First-principles data

## Ti3Nb2Mo [C2/m], (31-2) surface
r2SCAN results
surface formation energy: 2.13 J/m^2

## SrIr2P2 [P3221, No. 154]
r2SCAN results
bulk modulus K: 143 GPa